First-principles data

Crystal & Space group & Case & Functional & Remark & Surface energy γ [J/m²] \\
\hline
MgZnSn & F-43m & (311) surface & DFT-r2SCAN & - & 0.85 \\
(101) B$_{2}$CS surface & I$\bar{4}$2d, no. 122 & - & r2SCAN+rVV10 & may be polar & 2.19 \\
(100) InBi$_{2}$Te surface & P4/mmm, no. 123 & - & r2SCAN+rVV10 & - & 0.37 \\
La9In4 & I4/m & (130) surface & DFT-r2SCAN & perhaps lowered by a distortion & 0.85 \\
(111) MgAl$_{2}$GeN$_{4}$ surface & I$\bar{4}$2m, no. 121 & - & DFT-r2SCAN & may be polar & 2.65 \\
CsTa(PO4)2 & C2/m & (001) surface & DFT-r2SCAN & - & 0.25 \\
(21$\bar{3}$1) AlTa$_{11}$N$_{12}$ surface & R32, no. 155 & - & DFT-r2SCAN & - & 2.72 \\
(001) Ni$_{5}$InAl$_{2}$ surface & I4/mmm, no. 139 & spin polarisation off & DFT-r2SCAN & - & 1.73 \\
(10$\bar{1}$1) KLi$_{6}$TaO$_{6}$ surface & R$\bar{3}$m, no. 166 & - & r2SCAN+rVV10 & - & 0.82 \\
Pd3Se2 & R32 & (10-14) surface & r2SCAN+rVV10 & - & 0.90 \\
Pt5Ge & C2/m & (111) surface & DFT-r2SCAN & perhaps lowered by a distortion & 1.42 \\
(0001) Mg$_{3}$Pd$_{4}$Sb surface & R$\bar{3}$m, no. 166 & - & r2SCAN+rVV10 & - & 1.32 \\
W15FeB16 & C2 & (20-1) surface & DFT-r2SCAN & - & 3.25 \\
HgZn7Sn8As16 & I-4 & (114) surface & DFT-r2SCAN & - & 0.67 \\
(110) cesium hydrosulfide surface & I4/m, no. 87 & - & r2SCAN+rVV10 & - & 0.24 \\
PdTe & P42/m & (100) surface & r2SCAN+rVV10 & - & 0.68 \\
(001) PrY$_{17}$Ir$_{6}$O$_{36}$ surface & P1, no. 1 & - & DFT-r2SCAN & - & 1.28 \\
SrLa3MgAlO8 & Amm2 & (100) surface & DFT-r2SCAN & - & 1.27 \\
(121) Hg$_{2}$GeSiP$_{4}$ surface & I$\bar{4}$, no. 82 & - & DFT-r2SCAN & - & 0.71 \\
Ti5VC3 & C2/m & (021) surface & DFT-r2SCAN & - & 2.74 \\
(011) inverse spinel magnesium indium sulfide surface & Imma, no. 74 & - & DFT-r2SCAN & may be polar & 1.04 \\
(102) Al$_{2}$CS surface & I$\bar{4}$2d, no. 122 & - & DFT-r2SCAN & - & 1.66 \\
(120) rubidium tetrathiophosphate surface & Pnma, no. 62 & - & r2SCAN+rVV10 & perhaps lowered by a distortion & 0.36 \\
(11$\bar{2}$0) ScNiAl surface & P$\bar{6}$2m, no. 189 & spin polarisation off & DFT-r2SCAN & - & 1.75 \\
(0001) Fe$_{6}$Co surface & R$\bar{3}$m, no. 166 & - & DFT-r2SCAN & - & 2.76 \\
Ta4Nb4Ru & C2/m & (11-2) surface & DFT-r2SCAN & - & 2.75 \\
(20$\bar{3}$) Ba$_{2}$Cu$_{2}$Cd$_{2}$S$_{5}$ surface & C2/m, no. 12 & - & DFT-r2SCAN & - & 0.44 \\
La3AlSe6 & Cmc21 & (131) surface & DFT-r2SCAN & - & 0.55 \\
(13$\bar{4}$0) thallium(I) arsenate surface & P6$_{3}$, no. 173 & - & DFT-r2SCAN & - & 0.17 \\
Zr5BN4 & I4/m & (001) surface & DFT-r2SCAN & - & 1.61 \\
SrInAlTe4 & P4/nbm & (310) surface & DFT-r2SCAN & - & 0.29 \\
(10$\bar{1}$2) C40 niobium disilicide surface & - & - & DFT-r2SCAN & - & 2.25 \\